DFT results

When Al7P4SbAs2 (space group P1) is calculated with HSE06 (remark: doubtful: it includes the strain energy of another functional's geometry), the alloy formation enthalpy from the R3 parent compounds Al7P4Sb3 and Al7P4As3 is 5.657 meV/atom.

When Al7P4Sb2As (space group P1) is calculated with HSE06 (remark: doubtful: it includes the strain energy of another functional's geometry), the alloy formation enthalpy from the R3 parent compounds Al7P4Sb3 and Al7P4As3 is 5.467 meV/atom.